Calculated properties

Ga dangling bond (backed by two As and one O) with added SH near the interface of Al2O3 on Ga-terminated GaAs(001), 0.7 Å into the GaAs from interface 1, its upper cation-terminated (001) face against Al2O3 / HISS (remark: one site in one model; shallow levels aren't counted; a lower structure may be missing; the passivant also bonds to other atoms) / stable charge across the gap of GaAs: 0.00 e